Q: What does PBEsol on r2SCAN geometries give for cadmium on the ruthenium sublattice at the γ_us configuration for (0001) slip by 1/3[1-100] in ruthenium metal (space group P63/mmc) (remark: not checked against measurements; the reference site may not be converged)?
A: The ΔE_seg (site adjacent to the fault plane, nearest position, negative = segregation favored) is -0.836 eV.